First-principles data

1. GaAlTeO6(110) slab in P42nm, tetragonal: r²SCAN surface energy 1.4 J/m²
2. Mg4P6N12S in I-43m, (100) surface: r²SCAN (remark: may be polar) surface energy 2.3 J/m²
3. ErBO3(10-17) slab in R-3c, rhombohedral: r²SCAN (remark: perhaps lowered by a distortion) surface energy 1.1 J/m²
4. ZnIn2SnAs4(114) slab in I-4, tetragonal: r²SCAN+rVV10 surface energy 0.8 J/m²
5. Pb3Bi2Te6(10-1) slab in C2/m, monoclinic: r²SCAN surface energy 0.2 J/m²
6. IrBO3(11-20) slab in P63/m, hexagonal: r²SCAN surface energy 1.6 J/m²
7. sulvanite-type Cu3TaS4(100) slab: r²SCAN surface energy 0.5 J/m²
8. ordered ZnSb1.5As0.5(104) slab in P41, tetragonal: r²SCAN (remark: may be polar) surface energy 0.5 J/m²
9. Li7Cu3AlGe4(111) slab in P-43m, cubic, different surface termination: r²SCAN+rVV10 surface energy 1.1 J/m²
10. MgNiO2 in P4/mmm, (001) surface: r²SCAN+U surface energy 1.1 J/m²
11. NaHf3Pt3CuSn2Sb2 in R3m, (10-17) surface: r²SCAN (remark: may be polar) surface energy 1.5 J/m²
12. MgRuN2 in Pna21, (100) surface: r²SCAN surface energy 1.1 J/m²